Calculated properties

We ran HSE06 on the S_N–V_N center in hexagonal GaN (charge +1, spin 1/2, about C1 symmetry, nucleus: Ga with 3 N at 1.93 to 1.98 Å, 3.09 Å from the atom with the most spin) (remark: the isotropic part lacks core polarization) and found that its gallium-69 hyperfine parameter along the principal axis of weakest coupling is 694 MHz, its ⁶⁹Ga A-tensor eigenvalue of intermediate magnitude is 696 MHz and its largest-magnitude principal value of the ⁶⁹Ga hyperfine tensor is 801 MHz.